[r²SCAN] AgP₂ [#14], (001) face, P-terminated, with Ag beneath: specific surface energy = 0.7 J m⁻²
[r²SCAN] BaB₃F₁₂ [#176], (112̄0) face, F-terminated, with 2 F, half a layer of B, F, 2 F, BF₂ and BF beneath (remark: The work function lies outside the usual range, so it may be wrong): specific surface energy = 0.1 J m⁻²
[r²SCAN] CrTi3S6 [R-3], (11-26) surface, ending in 3 S over CrTi3: specific surface energy = 0.6 J m⁻²
[r²SCAN] V₂HfBaO₈ [#164], (0001) face, terminated by half a layer of Ba, with O beneath: specific surface energy = 0.5 J m⁻²
[r²SCAN] NiAs-type CrSe [P63/mmc], (0001) surface, ending in half a plane of Se over Cr: specific surface energy = 0.8 J m⁻²
[r²SCAN] Ru₂SrO₆ [#193], (101̄0) face, terminated by half a layer of SrO₂, with Ru beneath: specific surface energy = 1.2 J m⁻²
[r2SCAN+U] V₄O₃F₉ [#5], (001) face, terminated by half a layer of O, with F beneath: specific surface energy = 0.8 J m⁻²
[r²SCAN] VMg₂BiO₆ [#63], (221) face, terminated by half a layer of O, with half a layer of O and O beneath: specific surface energy = 0.8 J m⁻²
[r²SCAN] SrSiO₃ [#19], (010) face, O-terminated, with O beneath: specific surface energy = 1.3 J m⁻²
[r²SCAN] Ni₃Hf [#166], (0001) face, Hf-terminated, with 3 Ni beneath: specific surface energy = 2.4 J m⁻²
[r²SCAN] RuSr₃LiO₆ [#167], (112̄0) face, terminated by 2 Sr, with 2 O beneath: specific surface energy = 1.1 J m⁻²
[r²SCAN] CuZrSc₂ [#123], (110) face, CuZrSc2-terminated, with CuZrSc2 beneath: specific surface energy = 1.4 J m⁻²
[r²SCAN] Mg₆Si₂N [#225], (111) face, Mg₃Si-terminated, with N beneath: specific surface energy = 0.8 J m⁻²
[r2SCAN+U+rVV10] MnOHCl [#62], (001) face, H-terminated, with Cl beneath: specific surface energy = 0.2 J m⁻²
[r²SCAN] Ga₂Ti [#141], (001) face, Ga-terminated, with Ti beneath: specific surface energy = 1.4 J m⁻²
[r2SCAN+U] SnNiTeO₆ [#163], (101̄0) face, terminated by NiO₂ (out of NiTeO₄), with TeO₂ (out of NiTeO₄) and Sn₂O₄ beneath: specific surface energy = 1.4 J m⁻²
[r2SCAN+rVV10] C₉H₇BrCuN₃O₂ [#2], (111) face, terminated by OH₂ (out of C₄O₂H₄), with C₄OH₂ (out of C₄O₂H₄) and CuC₄N₂H beneath: specific surface energy = 0.2 J m⁻²
[r²SCAN] Pt₃Ta₂S₈ [#55], (100) face, S-terminated, with Pt, S, S, Ta and S beneath: specific surface energy = 0.2 J m⁻²
[r²SCAN] IrP₂ [#14], (001) face, P-terminated, with P and Ir beneath: specific surface energy = 1.6 J m⁻²
[r²SCAN] IrMn₅ [#65], (010) face, terminated by 2 Mn, with MnIr beneath: specific surface energy = 1.7 J m⁻²
[r²SCAN] Ga₃ZnTi₄ [#69], (111) face, terminated by half a layer of Zn, with Ti beneath: specific surface energy = 2.0 J m⁻²
[r2SCAN+rVV10] 1T-NbSe₂ [#164], (0001) face, Se-terminated, with Nb beneath: specific surface energy = 0.2 J m⁻²
[r²SCAN] Mg3In [P63/mmc], (10-10) surface, ending in 2 Mg over MgIn: specific surface energy = 0.6 J m⁻²
[r²SCAN] NbZnO₃F [#12], (100) face, O-terminated, with Zn beneath: specific surface energy = 0.5 J m⁻²